First-principles data

* AlBiBa2O6 (R-3m, rhombohedral): DFT-r2SCAN shear modulus of elasticity 45 GPa, Young's modulus 119 GPa
* rock-salt VC (Fm-3m): DFT-PBEsol shear modulus of elasticity 229 GPa, Young's modulus 558 GPa [experiment: shear modulus 159 GPa, Young's modulus 430 GPa (cubic)]